- tetragonal P4mm BaTiO3(001) ferroelectric capacitor with Ag(001) electrodes under short-circuit boundary conditions, 17 cation planes thick, ending in TiO2, fcc Ag strained to fit the film, abrupt single-domain model, planes counted from the interface that the polarization points away from: r2SCAN+rVV10 (remark: not checked against measurements) g(E_F) for cation layer 7 0.22 per eV per cation, g(E_F) for cation layer 8 0.0039 per eV per cation, g(E_F) for cation layer 9 0.43 per eV per cation, g(E_F) for cation layer 10 0.0077 per eV per cation, g(E_F) for cation layer 11 0.83 per eV per cation, g(E_F) for cation layer 12 0.012 per eV per cation
- amorphous InGaZnO4, O atom (bonded to 3 In and 1 Ga; 3.57 Å from the defect) at an O vacancy holding one H (charge +1; as H on metal; the missing O was bonded to 1 In, 1 Ga and 1 Zn; nearest metals Ga at 2.0 Å, In at 2.3 Å, Zn at 2.5 Å, Ga at 2.8 Å and Ga at 3.2 Å): HSE06 on r2SCAN geometries (remark: such values missed their lab check; a learned potential made the glass) NQCC C_Q for ¹⁷O 2.30 MHz
- Y,Ce-codoped polar orthorhombic (Pca2_1) ZrO2 with Y on 12.5% and Ce on 6.25% of the cation sites and compensating vacancies on 3.12% of the O sites, stress-free, one quasi-random Zr26Y4Ce2O62 cell, uniform polarization reversal through the tetragonal structure: r2SCAN+rVV10 (remark: not checked against measurements; the polar phase is strongly distorted; includes an atom's hop to another site) relative energy of the reversed state (initial state = 0, dopants not redistributed) 5.8 meV per formula unit, P_sp (half the switching charge along c) 29.5 μC/cm²
- Tl interstitial in a-InGaZnO4, charge +1, mean over cells' lowest sites: r2SCAN meta-GGA (remark: a learned potential made the glass; charge or spin leaves the guest in some cells) net atomic charge of Tl from Bader analysis 1.06 e, N↑ − N↓ 0 μB
- beta-Si3N4 (P63/m), Mg on Si's site next to P on Si's site, charge 0, C1 symmetry: PBEsol at r2SCAN's lattice smallest bond length r(P–N) at the defect centre 1.571 angstrom
- hydroxylated wurtzite ZnO(0001), with 5.6 bridging OH per nm², etch step *Zn + *OH + HCl(g) → *Zn-Cl + H2O(g) (HCl turning OH into H2O), 1.08 nm² cell: r2SCAN+rVV10 (remark: the polar slab has an unscreened field) zero-point vibrational energy correction to the overall reaction energy, separated reactants to separated products 0.09 eV
- CH2Br2 → CH2Br + Br (gas phase): ωB97M-V//ωB97X-D3(BJ) (remark: not checked against measurements) BDE at 0 K 2.69 eV
- AlFI⁻(g) → AlF(g) + I⁻(g): ωB97M-V//ωB97X-D3(BJ) (remark: not checked against measurements) D(0 K) 0.81 eV
- wurtzite-type GaN with indium substituted on 4.17% of the cation sites, stress-free, one quasi-random Ga46In2N48 cell, uniform polarization reversal through the layered hexagonal structure: HSE06 on r2SCAN+rVV10 geometries calculated energy gap (at the transition state) 2.63 eV
- reaction Ta(N(CH3)2)* → Ta(CH3NCH2)* + H* on Al-terminated Al3Ta(110): rev-vdW-DF2 (remark: this method missed its lab check; the barrier may be too low, as DFT didn't follow the whole path) activation barrier relative to the adsorbed reactant 0.39 eV
- bare W(110), butyltrihydroxysilane adsorbed, 1.13 nm² cell: r2SCAN+rVV10 (remark: the adsorbed molecule has a nearly broken bond) closest Si···W contact, Si of the molecule to W of the surface 2.60 angstrom, closest O···W contact, O of the molecule to W of the surface 2.17 angstrom, relative lengthening of the molecule's most elongated Si-O bond upon adsorption 23 %, q_Bader of the adsorbed molecule -0.86 e
- zinc-blende AsIn, O in an interstitial position, with the pure elements as reservoirs: rev-vdW-DF2 with HSE06 band edges (remark: a lower state may be missing; not checked against measurements) formation energy with the Fermi level at midgap -0.80 eV, thermodynamically stable charge state at E_F = E_VBM + E_g/2 0.00 e
- Pt (Fm-3m), Bi on Pt's site at the top of the slip by 1/6[11-2] on (111): RPBE on r2SCAN geometries (remark: not checked against measurements) segregation energy at the site closest to the fault plane (negative = bound) -0.332 eV
- the aqueous cleavage of the Si-H bond of Si(GeH3)2(OH)-H (a cluster model of SiGe) by HF2⁻, 3 further explicit waters, etchant at 1 mol/L, associative path: ωB97M-V/SMD//B3LYP-D4 (remark: this method missed its lab check) gas-phase electronic component of the free-energy barrier at 25 °C -59.8 kJ/mol, implicit solvation term in ΔG‡ (25 °C) 74.2 kJ/mol, ZPE part of the Gibbs barrier (25 °C) 2.4 kJ/mol, thermal enthalpy component of the free energy barrier at 25 °C -2.3 kJ/mol, -TΔS term in the Gibbs free energy barrier at 25 °C 58.1 kJ/mol
- non-crystalline In-Ga oxide of metal composition In:Ga = 3:1, O atom (neighbours Ga at 1.84 Å (which has 3 O), In at 2.21 Å (5 O), In at 2.32 Å (6 O), In at 2.37 Å (5 O); 2.76 Å from the defect) at an O vacancy (charge +1; the missing O was bonded to 3 In and 1 Ga; nearest metals Ga at 1.8 Å, In at 2.3 Å, In at 2.4 Å, In at 3.2 Å and In at 3.7 Å): r2SCAN meta-GGA (remark: a learned potential made the glass; it may ionize in a larger cell; this form is never the stable one in HSE06) s contribution to the local spin moment in the PAW sphere 0.005 electrons, α minus β p-electron population in the atom's PAW sphere 0.040 electrons
- cleavage of SiFCH3* into CH3* and SiF* on MnP-type RhSi(011) terminated by Si (axis convention b < a < c): rev-vdW-DF2 breaking C-Si bond distance at the TS 2.20 angstrom, magnitude of the imaginary vibrational wavenumber at the saddle point, slab kept rigid 217 cm⁻¹, net charge on the adsorbate at the saddle point (Bader partitioning) 0.21 e, ZPE(TS) − ZPE(reactant state) -0.05 eV